{"compound": "gas-phase ligand exchange Ru(acac)2(CO)2 + AlH3 → RuH(acac)(CO)2 + AlH2(acac)", "system": "acac: acetylacetonate", "method": "PBE0-D3(BJ)//ωB97X-D3(BJ)", "remark": "not checked against measurements", "reaction enthalpy at 298 K [kJ/mol]": -205.7}
{"compound": "Al2SbAs", "space_group": "P-4m2", "system": "I on As's site, an ordered alloy", "method": "r²SCAN+rVV10 with HSE06 band edges", "remark": "a further charge may be stable", "highest stable charge [e]": 2, "lowest stable charge [e]": 0.00}